Calculated properties

crystal & space group & functional & ion-clamped dielectric constant & refraction index & linear birefringence & below-bandgap Fresnel reflectance & electronic polarizability αe [Å³ per formula unit] \\
\hline
MnGaO3 & Cmcm & HSE & 4.43 & 2.11 & 0.303 & 0.127 & 6.69 \\